First-principles data

rVV10 predicts that the (0 1 0) surface of PuNiC2 (space group Amm2, orthorhombic) (4.5 Å film) has a density of states within about 0.2 eV of the Fermi level of 1.593 states/eV per atom, a spin polarisation near the Fermi level of 63.81 % and a largest spin moment on one atom of 4.430 μB.